DFT results

PBEsol predicts that ZnPb2Se2Te (space group I-4m2, No. 119) (fixed Cd2ZnSe2Te cell) has a mean nearest-neighbour (NN) spacing of 2.561 angstrom and a mean distance between the lead site and the 4 closest atoms of 2.814 angstrom.
PBEsol gives FeCo (space group C2/m, No. 12) (biaxially strained by +3% in the (001) plane) (remark: doubtful) a mean nearest-neighbour (NN) spacing of 2.377 angstrom and a shortest Co–X distance (X in the first shell) of 2.372 angstrom.
r2SCAN gives ZnGaNO (space group Pca21) (+3% uniaxial strain along [100], other dimensions held) a mean nearest-neighbour (NN) spacing of 1.954 angstrom, a shortest Ga–X distance (X in the first shell) of 1.935 angstrom and a distance from gallium to the furthest atom in its first coordination sphere of 1.951 angstrom.
HSE06+D3 gives Bi2Sb4SeTe8 (space group Cm, No. 8) (+3.6% biaxial strain in (001), no Poisson relaxation) a mean nearest-neighbour (NN) spacing of 2.996 angstrom, a shortest Sb–X distance (X in the first shell) of 2.704 angstrom and a distance from antimony to the furthest atom in its first coordination sphere of 3.302 angstrom.
PBEsol gives AmO2 (space group Fm-3m) (+2.25% biaxial strain in the (001) plane, other dimensions held) a mean nearest-neighbour (NN) spacing of 2.342 angstrom, a shortest O–X distance (X in the first shell) of 2.342 angstrom and a distance from oxygen to the furthest atom in its first coordination sphere of 2.342 angstrom.
PBEsol gives Rh3Co4Ni (space group Pm) (+6.75% shear strain between [100] and [010]) a mean nearest-neighbour (NN) spacing of 2.435 angstrom, a shortest Rh–X distance (X in the first shell) of 2.480 angstrom and a distance from rhodium to the furthest atom in its first coordination sphere of 2.652 angstrom.
rev-vdW-DF2 predicts that GaB3N2As2 (space group P-6m2, No. 187) (fixed AlB3N2As2 cell) has a mean nearest-neighbour (NN) spacing of 2.026 angstrom and a mean distance between the gallium site and the 5 closest atoms of 2.240 angstrom.
r2SCAN predicts that Ir5Sc4Y (space group P4/mmm, No. 123) (+2.4% biaxial strain in (001), no Poisson relaxation) has a mean nearest-neighbour (NN) spacing of 2.836 angstrom.
PBEsol gives Pt7Mo6 (space group R-3m, No. 166) (fixed Ta6Pt7 cell) a mean nearest-neighbour (NN) spacing of 2.642 angstrom and a mean first-shell distance ⟨R⟩ for the Mo site of 3.021 angstrom.
PBEsol predicts that NiLi2O2 (space group P-3m1, No. 164) (uud state) has a mean nearest-neighbour (NN) spacing of 1.935 angstrom.
r²SCAN+D3(BJ) gives SnGeBi4Te8 (space group Cm, No. 8) (+3% strain along the [010] axis, no transverse cell relaxation) a mean nearest-neighbour (NN) spacing of 3.029 angstrom, a shortest Bi–X distance (X in the first shell) of 3.045 angstrom and a distance from bismuth to the furthest atom in its first coordination sphere of 3.307 angstrom.
HSE06 predicts that Al3GaP2Sb2 (space group Cm, No. 8) (+3% biaxial strain in (001), no Poisson relaxation) has a mean nearest-neighbour (NN) spacing of 2.491 angstrom, a shortest Sb–X distance (X in the first shell) of 2.614 angstrom and a distance from antimony to the furthest atom in its first coordination sphere of 2.734 angstrom.
r2SCAN predicts that Hf3Sc5C8 (space group R-3m, No. 166) (fixed Sc5Hf3N8 cell) has a mean nearest-neighbour (NN) spacing of 2.242 angstrom and a mean distance between the carbon site and the 6 closest atoms of 2.253 angstrom.
HSE06+D3 predicts that C6F4I2 (space group P2_1/c, No. 14) (+2% biaxial strain in (001), no Poisson relaxation) has a mean nearest-neighbour (NN) spacing of 1.466 angstrom, a shortest F–X distance (X in the first shell) of 1.337 angstrom and a distance from fluorine to the furthest atom in its first coordination sphere of 1.337 angstrom.
r2SCAN predicts that Au2InSb2 (space group P63/mmc) (on the lattice of Au2InBi2) has a mean nearest-neighbour (NN) spacing of 2.915 angstrom and a mean distance between the antimony site and the 4 closest atoms of 2.910 angstrom.
HSE06 predicts that wurtzite GaAs (space group P63mc) (+5.4% shear strain between [0001] and [1-100]) has a mean nearest-neighbour (NN) spacing of 2.443 angstrom, a shortest As–X distance (X in the first shell) of 2.440 angstrom and a distance from arsenic to the furthest atom in its first coordination sphere of 2.474 angstrom.